Computed values

We ran DFT (PBEsol) on tetragonal MnPtCu2 (space group I4/mmm) (+4.5% uniaxial strain along [110], other dimensions held) (remark: without LO-TO splitting) and found that its highest zone-center phonon is 225 cm⁻¹.
When trigonal NbVW (space group P-3m1) (+3.6% shear strain between [0001] and [1-100]) is calculated with hybrid DFT (HSE06) (remark: without LO-TO splitting), the highest zone-center phonon is 280 cm⁻¹.
When triclinic AlGaNP (space group P1) (+2.25% uniaxial strain along [100], other dimensions held) is calculated with PET-MAD-S 1.6 (machine-learned potential) (remark: without LO-TO splitting), the highest zone-center phonon is 671 cm⁻¹.
We ran DFT (r2SCAN) on Mo2CrMn3 (space group R-3m) (+1% biaxial strain in the (0001) plane, other dimensions held) (remark: without LO-TO splitting) and found that its highest zone-center phonon is 321 cm⁻¹.
We ran hybrid DFT (HSE06) on rhombohedral Y2OH4 (space group R-3m) (remark: without LO-TO splitting) and found that its highest zone-center phonon is 1509 cm⁻¹.
When rhombohedral Ta2TiNb3 (space group R-3m) is calculated with DFT (PBEsol) (remark: without LO-TO splitting), the highest zone-center phonon is 369 cm⁻¹.
We ran r2SCAN+D4 on orthorhombic RbO2Cl (space group Cmcm) (on the lattice of KO2Cl) (remark: without LO-TO splitting) and found that its highest zone-center phonon is 839 cm⁻¹.
When orthorhombic SrLaSi2 (space group Cmcm) is calculated with PET-OMAD-S (machine-learned potential) (remark: without LO-TO splitting), the highest zone-center phonon is 343 cm⁻¹.